Calculated properties

Crystal & Symmetry & System & Method & Calculated bandgap [eV] \\
\hline
Cd4Hg2SSe5 & P3m1 & +1% uniaxial strain along [0001] & HSE06+D3(BJ) & 0.8 \\